{"formula": "AlN", "sg": "F-43m", "case": "at 9 GPa", "xc": "DFT (LDA)", "computed E_gap [eV]": 3.3, "measured": "AlN (zinc blende, F-43m) at ambient pressure: band gap = 5.34 eV (indirect)"}
{"formula": "monoclinic C8H10N2", "sg": "P21/c, No. 14", "case": "at 8 GPa", "xc": "r2SCAN+D3(BJ)", "directionally averaged hole effective mass (harmonic mean) [m_e]": 1.192}